DFT results

DFT-r2SCAN predicts that Al4Cu2NbW2 [C2/m, no. 12] has a mean W–neighbor distance (14 nearest neighbors) of 2.815 Å and a mean Nb–neighbor distance (14 nearest neighbors) of 2.843 Å.
DFT-r2SCAN gives Al4CuNiRuW [Fmm2, no. 42] a mean W–neighbor distance (14 nearest neighbors) of 2.794 Å.